DFT results

aqueous cleavage of the Ge-O bond of Ge(OH)3-OSiH3 (a cluster model of SiGe's oxide) by oxalic acid, associative pathway, 3 additional explicit waters, etchant concentration 1 mol/L / PBE0-D3(BJ)/SMD//B3LYP-D4 (remark: this method missed its lab check; in ωB97M-V/SMD it lies below a neighboring minimum, so is no barrier from that side) / fourth transition-state free energy with respect to infinitely separated reactants (hydrogen transfer, 25 °C): 8.8 kJ mol⁻¹ / Gibbs energy of the sixth transition state relative to the separated reactants, H transfer, 25 °C: 32.4 kJ mol⁻¹
reaction SiF₃-OTi(OH)₃ + HF (aqueous Si–O cleavage, Ti silicate cluster model), associative pathway, 3 additional explicit waters, etchant concentration 1 mol/L / LC-ωPBE-D3(BJ)/SMD//B3LYP-D4 (remark: this method missed its lab check; in ωB97M-V/SMD it lies below a neighboring minimum, so is no barrier from that side; includes the metal's uptake of water; the metal may hold too few waters; forms with a further bridge, which can be much lower, were left out) / fourth transition-state free energy with respect to infinitely separated reactants (hydrogen transfer, 25 °C): -13.4 kJ mol⁻¹